Within r2SCAN+D4, AlBiYTe3 (space group P-3m1) is found to have a net magnetic moment of 0.00 μB/atom.
Within Boltzmann equation in PET-MAD, on a structure that the potential relaxed and DFT didn't, Lu2GeS5 (space group C2/m) (temperature: 300) is found to have a mean lattice thermal conductivity at 300 K by the Boltzmann equation in a learned potential of 4.55 W/(m K), a lattice thermal conductivity in its best direction at 300 K by the Boltzmann equation in a learned potential of 5.67 W/(m K), a lattice thermal conductivity in its worst direction at 300 K by the Boltzmann equation in a learned potential of 3.22 W/(m K), a ratio of the best direction's lattice thermal conductivity to the worst's at 300 K by the Boltzmann equation in a learned potential of 1.76, a mean lattice thermal conductivity with one isotope of each element at 300 K by the Boltzmann equation in a learned potential of 4.58 W/(m K) and a mean width of the phonons, as a share of their frequency, at 300 K by the Boltzmann equation in a learned potential of 1.42 %.